Computed values

r2SCAN+rVV10 run on Sn(SO4)2·2H2O (space group P21/c) finished: rms vibrational amplitude of tin along a single axis at T = 0 K = 0.036 Å, rms vibrational amplitude of hydrogen along a single axis at T = 0 K = 0.132 Å, rms vibrational amplitude of sulfur along a single axis at T = 0 K = 0.044 Å, rms vibrational amplitude of oxygen along a single axis at T = 0 K = 0.065 Å
DFT (r2SCAN) run on BaGd2PtO5 (space group P4/mbm), at 600 K finished: lattice thermal conductivity (k_L) = 1.8 W m-1 K-1, isotope-pure lattice thermal conductivity (LTC) = 1.8 W m-1 K-1, lattice thermal conductivity κ_L for 100 nm grains = 1.7 W m-1 K-1, lattice thermal diffusivity (D_lat) = 0.66 mm²/s, heat capacity at constant volume (C_v) = 2.74 MJ/(m³ K), heat-capacity-weighted anharmonic linewidth (% of frequency) = 7.1
DFT (r2SCAN) run on Nb₃S₄ (space group #176), at T = 600 K (remark: metallic, and in good metals electrons carry most of the heat; by r2SCAN, their part is 1.9 W/(m K) at 300 K; the lattice part leaves out scattering by electrons, so may be too high) finished: a-axis lattice thermal conductivity = 2.6 W m-1 K-1, phonon thermal conductivity along b = 2.6 W m-1 K-1, κ_L,c = 6.6 W m-1 K-1
DFT (r2SCAN) run on Sc₂S₃ (space group #15) finished: u_rms(Sc) along a at 298 K = 0.089 Å, rms displacement u_rms of Sc along [010] at T = 298 K = 0.085 Å, 298 K rms displacement ⟨u_c²⟩^(1/2) of scandium atoms = 0.084 Å, u_rms(S) along a at 298 K = 0.087 Å, rms displacement u_rms of S along [010] at T = 298 K = 0.090 Å, 298 K rms displacement ⟨u_c²⟩^(1/2) of sulfur atoms = 0.084 Å
r2SCAN+rVV10 run on TaOBr₂Cl (space group #12), at T = 600 K finished: median mean free path (MFP) of heat-conducting phonons = 3.1 nm, median group velocity of heat-carrying phonons = 4.5 km s⁻¹, median relaxation time τ of the heat carriers = 0.74 ps
DFT (r2SCAN) run on ZrGa₂ (space group #65) finished: average on-site harmonic force constant for zirconium = 178 N/m, average on-site harmonic force constant for gallium = 102 N/m
r2SCAN and r2SCAN+rVV10 run on AgC₄N₃ (space group #46) (remark: signs depend on the cell's orientation) finished: electro-optical coefficient r23 = 3.66 pm/V, electro-optical coefficient r33 = -3.10 pm/V, electro-optical coefficient r13 = 2.29 pm/V, electro-optical coefficient r42 = 2.19 pm/V, electro-optical coefficient r51 = 0.81 pm/V
r2SCAN and r2SCAN+rVV10 run on ordered CdTe₀.₂S₀.₈ (space group #119) finished: maximum Pockels coefficient r_max = 3.56 pm/V, largest product of the cubed refractive index and the Pockels coefficient = 52.7 pm/V, maximum electro-optic figure of merit n³r/ε (ε along the field) = 5.51 pm/V
r2SCAN+SOC run on Ba₂MgSeO₆ (space group #225), electrons as charge carriers finished: Seebeck coefficient at 600 K and a carrier concentration of 1e+18 cm⁻³ = -447 μV/K, Seebeck coefficient at 600 K and a carrier concentration of 1e+19 cm⁻³ = -254 μV/K, Seebeck coefficient at 600 K and a carrier concentration of 1e+20 cm⁻³ = -95 μV/K
DFT (r2SCAN) run on arsenopyrite-type FeAsSe, at T = 600 K finished: 50% quantile of the κ_L-weighted phonon frequency distribution for a 100 nm grain size = 116 cm-1, 90% quantile of the κ_L-weighted phonon frequency distribution for a 100 nm grain size = 207 cm-1
r2SCAN+U and HSE06 run on Rb₂KNiF₆ (space group #139) (remark: has imaginary modes) finished: maximum polar LO phonon wavenumber = 672 cm-1
DFT (r2SCAN) run on Ca₄BiAsO (space group #107) finished: rms vibrational amplitude of calcium along a single axis at T = 298 K = 0.105 Å, rms vibrational amplitude of bismuth along a single axis at T = 298 K = 0.090 Å, rms vibrational amplitude of arsenic along a single axis at T = 298 K = 0.094 Å, rms vibrational amplitude of oxygen along a single axis at T = 298 K = 0.090 Å